DFT results

Crystal & Symmetry & System & Method & Remark & Result \\
\hline
GaAs & F-43m & interstitial O at the Ga core of the Frank partial of vacancy type, Burgers vector 1/3⟨111⟩, line along ⟨110⟩, fault plane (111), lowest core structure found, one defect per 16.0 Å of line & r2SCAN meta-GGA & not checked against measurements & ε(0/-2) − E$_{VBM}$,bulk at the core 0.67 eV \\
SiC & F-43m & F on C's site at the C core of the Lomer edge dislocation, Burgers vector 1/2⟨110⟩, line along ⟨110⟩, glide plane (001), core structure: 5/7 ring, one defect per 12.3 Å of line & r2SCAN meta-GGA & not checked against measurements; an electronic state is unsure; the crystal between the cell's cores is strongly sheared & ε(+1/0) − E$_{VBM}$,bulk at the core 1.32 eV; charge transition level ε(+3/+2) in the bulk, relative to the VBM 0.66 eV; charge transition level ε(+2/+1) in the bulk, relative to the VBM 0.87 eV \\